Calculated properties

PW6B95-D3(BJ)//ωB97X-D3(BJ) run on the product complex of the gas-phase reaction C6H5NH2 + Si(OH)3(Si(OH)3) → SiH(OH)3 + Si(OH)3(NHC6H5), singlet; second reactant: a molecular model of an oxygen vacancy, which is an Si-Si bond; surface modeled: silica (remark: not checked against measurements) finished: enthalpy at 298 K relative to the separated reactants = -139.8 kJ/mol